Calculated properties

* PbSn4Te5 (R-3m): r²SCAN unit cell dimension a 4.529 angstrom, c 55.49 angstrom, ρ_calc 6.672 g/cm³, average nearest-neighbor distance ⟨dNN⟩ 3.194 angstrom